According to transition-state theory on rev-vdW-DF2//r²SCAN+rVV10 (no better than guessing on published processes), the initial uptake of bis(ethylcyclopentadienyl)ruthenium after the inhibitor acetic acid (100 Pa; a layer with a one-molecule gap in each cell wherever it stays, which leaves SiOCH with none) on Cu2O(100) at a bridging OH coverage of 5.6 nm⁻² (a proxy for the native oxide on Cu) versus methyl-modified amorphous SiO2 at Si-CH3 and OH coverages of 2.8 and 1.4 nm⁻², respectively (a proxy for SiOCH) (10 Pa precursor partial pressure) (remark: this method missed its lab check on sticking probabilities; first steps on ideal surfaces, not a film's selectivity; one patch of a glass that a learned potential made; the limits are for a further step that takes 1 s or no time; the slab may have a lower form; this approach missed its lab check on selectivity; uptake on SiOCH may be too high; uptake on oxidised Cu may be too low) has a lower limit of log10 of the uptake rate on oxidised Cu over that on SiOCH (150 °C) of -2.9 and a upper limit of log10 of the uptake rate on oxidised Cu over that on SiOCH (150 °C) of 0.1.